{"compound": "atomic N on H/Si(100)-(2×1) with a single H bonded to every dimer atom", "system": "0.85 adsorbates per nm²", "method": "r2SCAN+rVV10", "remark": "not checked against measurements; the gap nearly closes, so it's sensitive to the cell and method; a bond of the surface opens", "adsorption energy (negative if bound) [eV]": -4.56, "adsorption energy (against half a free N2 molecule) [eV]": 0.23}
{"compound": "the reaction TiF4* + SiCl3* → TiF3* + SiCl3F* on Si-terminated C49-TiSi2(021) (axes a < c < b)", "method": "harmonic transition-state theory on optB88-vdW//rev-vdW-DF2", "remark": "the same calculation in rev-vdW-DF2 missed its lab check on barriers; the surface itself rearranges; the saddle is only one stage's, and another may be higher; DFT didn't follow the whole path", "log10 of the backward rate constant in s⁻¹ (300 °C, per site at unit coverages)": 4.4}
{"compound": "the reaction CH2C* → CHC* + H* on Ir(111) precovered with 3.9 I per nm²", "system": "1.03 nm² cell", "method": "harmonic transition-state theory on optB88-vdW//rev-vdW-DF2", "remark": "the same calculation in rev-vdW-DF2 missed its lab check on clean surfaces' barriers", "log10 of the forward rate constant in s⁻¹ (200 °C)": -1.5, "log10 of the forward rate constant in s⁻¹ (300 °C)": 1.1, "log10 of the forward rate constant in s⁻¹ (400 °C)": 3.0, "log10 of the backward rate constant in s⁻¹ (300 °C, per site at unit coverages)": 7.5}
{"compound": "(101)-oriented α-cristobalite SiO2 with 4.9 × 10¹⁴ surface Si-CH3 groups/cm²", "system": "O atom (in CO; bonded to C) of reacted CO (turned into C2H3O (with CH3 from the slab, on Si)), adsorbate coverage of 0.61 per nm²", "method": "PBEsol ΔSCF on r2SCAN+rVV10 geometries", "remark": "not checked against measurements; other products may be lower", "core-level O 1s binding-energy shift (relative to O bonded to C in gaseous CO) [eV]": -5.89}
{"compound": "the gas-phase dissociation GaH2Et → GaH2 + C2H5", "method": "r2SCAN-D4//ωB97X-D3(BJ)", "remark": "not checked against measurements", "bond dissociation energy at 0 K [eV]": 2.74}
{"compound": "amorphous HfO2 film surface with an areal OH density of 6.7/nm²", "system": "reaction HfCp2Cl2 → HfC10H10Cl* + Cl* (HfCp2Cl2 = dichlorobis(cyclopentadienyl)hafnium), 1.19 nm² surface unit cell, gas-phase pressure of 10 Pa", "method": "transition-state theory on r2SCAN+rVV10", "remark": "this method missed its lab check on sticking probabilities; one patch of a glass that a learned potential made; the product can fall back, so it assumes a further step that takes 1 s; the saddle covers only part of the step; with estimated vibrations", "log10 of the net rate per site in s⁻¹, ignoring competing reactions (150 °C)": -1.6, "log10 of the net rate per site in s⁻¹, ignoring competing reactions (250 °C)": -1.5, "log10 of the net rate per site in s⁻¹, ignoring competing reactions (350 °C)": -3.6, "log10 of the net rate per site in s⁻¹, ignoring competing reactions (450 °C)": -5.1}
{"compound": "gas-phase reaction HfCpCl3 + Si(OH)(OSiH3)3 → Hf(OSi(OSiH3)3)CpCl2 + HCl", "system": "second reactant: a molecular model of a lone silanol; surface modeled: silica", "method": "PW6B95-D3(BJ)//ωB97X-D3(BJ)", "remark": "not checked against measurements; the saddle lies below the separated products", "activation enthalpy at 298 K (from separated reactants, singlet path) [kJ/mol]": -16.1}
{"compound": "H-covered Ge(110)", "system": "reaction SnH4(g) + H* → SnH3* + H2(g) (exchange with a surface group; the two bonds swap partners) at a surface Ge atom, 1.36 nm² cell", "method": "ωB97M-V//r2SCAN+rVV10", "remark": "not checked against measurements", "activation barrier (from the adsorbed state) [eV]": 2.35, "transition-state energy (relative to the separated reactants) [eV]": 2.13, "overall barrier (largest rise from any state to a later one, desorption included) [eV]": 2.35}
{"compound": "unsupported 7-cation-layer Hf0.5Zr0.5O2 (110) slab cleaved from the tetragonal P42/nmc phase", "system": "3.6 x 3.6 x 5.2 Å reference cell for hkl, interleaved Hf and Zr planes, uncovered surfaces", "method": "r2SCAN+rVV10", "remark": "not checked against measurements; the film left that phase as it relaxed, and what it became depends on the search; the k-mesh can miss a band edge", "ionisation energy (face with the higher vacuum level) [eV]": 7.46, "ionisation energy (face with the lower vacuum level) [eV]": 7.36, "electron affinity (face with the higher vacuum level) [eV]": 3.35, "electron affinity (face with the lower vacuum level) [eV]": 3.25, "calculated band gap (counting any surface states) [eV]": 4.11}
{"compound": "gas-phase reaction Ga(iPr)3 + H2O → Ga(iPr)2(OH) + C3H8", "method": "transition-state theory on PBE0-D3(BJ)", "remark": "not checked against measurements; the barrier from the reactants' complex may be much higher", "log10 of the rate per molecule in s⁻¹ under 100 Pa of the co-reactant (200 °C)": -1.4, "log10 of the rate per molecule in s⁻¹ under 100 Pa of the co-reactant (300 °C)": -0.7, "log10 of the rate per molecule in s⁻¹ under 100 Pa of the co-reactant (400 °C)": -0.2}
{"compound": "pristine MgO(100) after adsorption of 17.0 HF/nm²", "system": "reaction HF(g) → HF(surface, split or whole), simulation cell with a 1.41 nm² cross-section parallel to the surface", "method": "HSE06//r2SCAN+rVV10", "remark": "not checked against measurements; a rebuilt layer, which a real surface needn't reach", "mean reaction energy (from zero up to this coverage) [eV]": -1.46, "mean reaction energy (from 11.4 per nm² up to this coverage) [eV]": -1.24}
{"compound": "amorphous indium-gallium oxide (3:1 In:Ga)", "system": "O atom (neighbours Ga at 1.86 Å (which has 3 O), In at 2.09 Å (5 O), In at 2.43 Å (6 O); 2.89 Å from the defect) at interstitial H (charge -1; as H on metal; nearest metals Ga at 1.5 Å, Ga at 3.0 Å, In at 3.0 Å, Ga at 3.1 Å and Ga at 3.2 Å)", "method": "HSE06 ΔSCF on r2SCAN geometries", "remark": "not checked against measurements; a learned potential made the glass; usually not the lowest form at this charge; without the cell's charged background, about 0.2 eV higher per unit of positive charge", "core-level O 1s binding-energy shift (relative to its element's mean in the defect-free film) [eV]": -0.61}
{"compound": "polar orthorhombic Hf0.5Zr0.5O2 (space group 29) with cation-site Yb at 18.8% and compensating O vacancies on 4.69% of the O sublattice", "system": "fully relaxed Hf13Zr13Yb6O61 supercell, one special quasi-random structure", "method": "LDA", "remark": "not checked against measurements; the polar phase is strongly distorted; 4f levels left out", "calculated band gap (counting any defect levels) [eV]": 3.35}
{"compound": "reaction Ru(Me-amd)2(CO)2* + H* → Ru(Me-amd)(CO)2* + HMe-amd* on Ru(10-15)", "system": "HMe-amd: N,N'-dimethylacetamidine, Me-amd: N,N'-dimethylacetamidinate", "method": "r2SCAN+rVV10//rev-vdW-DF2", "remark": "the same calculation in rev-vdW-DF2 missed its lab check; a lower path, on which other bonds change too, may exist; only an estimate, as no saddle converged; further bonds break past the saddle", "activation barrier from the separately adsorbed reactants [eV]": 1.29}
{"compound": "Gd-substituted Al0.83Sc0.17N in the rocksalt structure (Gd cation-site fraction 16.7%)", "system": "fully relaxed Al32Sc8Gd8N48 supercell, one special quasi-random structure", "method": "r2SCAN+rVV10", "volume per cation site [Å³]": 20.38}
{"compound": "bond scission of adsorbed Al(C2H5)F2 that gives AlF2* and C2H5* on the Al-terminated (100) surface of RuAl", "method": "harmonic transition-state theory on RPBE//rev-vdW-DF2", "log10 of the forward rate constant in s⁻¹ (200 °C)": 0.1, "log10 of the forward rate constant in s⁻¹ (300 °C)": 2.4, "log10 of the forward rate constant in s⁻¹ (400 °C)": 4.0, "log10 of the backward rate constant in s⁻¹ (300 °C, per site at unit coverages)": 8.2, "log10 of the reaction probability per collision from the gas (300 °C)": -1.5}
{"compound": "N2O_ads on tungsten (110)", "method": "r2SCAN+rVV10//rev-vdW-DF2", "remark": "the same calculation in rev-vdW-DF2 missed its lab check on binding energies; some starts fell apart, so it may be short-lived", "harmonic free energy of adsorption at 10 Pa (200 °C) [eV]": 0.31, "harmonic free energy of adsorption at 10 Pa (300 °C) [eV]": 0.53, "harmonic free energy of adsorption at 10 Pa (400 °C) [eV]": 0.74}
{"compound": "amorphous InGaZnO4 (a-InGaZnO4)", "system": "O atom (bonded to 1 In, 1 Ga and 1 Zn; 2.80 Å from the defect) at an O vacancy (charge 0; the missing O was bonded to 1 In, 1 Ga and 2 Zn; nearest metals In at 1.7 Å, Zn at 1.9 Å, Zn at 2.1 Å, Ga at 2.6 Å and In at 3.3 Å)", "method": "r2SCAN", "remark": "such values missed their lab check; a learned potential made the glass", "quadrupole coupling C_Q of ¹⁷O [MHz]": 5.28, "field-gradient asymmetry η": 0.42}
{"compound": "gaseous ZnHEt", "system": "name: ethylhydridozinc", "method": "B2GP-PLYP-D3(BJ)//ωB97X-D3(BJ)", "remark": "not checked against measurements", "vertical ionization energy [eV]": 9.38, "adiabatic ionization energy [eV]": 8.77}
{"compound": "CCCC(CF2)O adsorbed on Al-terminated θ-CuAl2(001)", "method": "r2SCAN+rVV10//rev-vdW-DF2", "remark": "the same calculation in rev-vdW-DF2 missed its lab check", "formation energy (against CH4(g), H2O(g), HF(g) and H2(g)) [eV]": 9.12}
{"compound": "YAl3N4", "space_group": "Cm", "system": "yttrium-site arsenic, atomically ordered alloy", "method": "r2SCAN", "remark": "this charge state isn't settled", "distance from the As atom to its nearest neighbour, N (charge +2) [Å]": 1.79, "displacement of the As atom from the lattice site (charge +2) [Å]": 0.03, "distance from the As atom to its nearest neighbour, N (charge +1) [Å]": 1.85, "displacement of the As atom from the lattice site (charge +1) [Å]": 0.07, "distance from the As atom to its nearest neighbour, N (charge 0) [Å]": 1.86, "displacement of the As atom from the lattice site (charge 0) [Å]": 0.10}
{"compound": "W_Ru in a-Ru80P20", "system": "mean value over the sites sampled", "method": "RPBE on r2SCAN geometries", "remark": "not checked against measurements; a learned potential made the glass", "substitution energy (against bulk W and bulk Ru) [eV]": -0.36}
{"compound": "ordered Si0.5Ge0.5", "space_group": "F-43m", "system": "Ge primary knock-on atom (PKA), PKA coordinated by 4 Si, 144-atom supercell, 0 K, recoil direction [1 0.08 0.09], 55° from the direction to a bonded neighbor, impact parameter 1.4 Å with the Si atom 4.4 Å ahead, single trajectory, PKA energy 20.6 eV", "method": "r2SCAN molecular dynamics", "potential energy over the perfect crystal's (at 59.36 fs) [eV]": 11.63, "potential energy over the perfect crystal's (at 88.63 fs) [eV]": 12.96, "potential energy over the perfect crystal's (at 132.4 fs) [eV]": 16.90, "potential energy over the perfect crystal's (at 196.99 fs) [eV]": 15.51, "potential energy over the perfect crystal's (at 297.48 fs) [eV]": 13.59, "potential energy over the perfect crystal's (at 446.68 fs) [eV]": 11.85}
{"compound": "ZnO (P63mc) with F on 2.08% of the O sites (8.8×10²⁰ cm⁻³)", "system": "periodic array of neutral dopants, at the undoped r2SCAN lattice, no spin-orbit coupling", "method": "LAK on r2SCAN geometries", "remark": "not checked against measurements", "Fermi level above the conduction band edge [eV]": 1.014}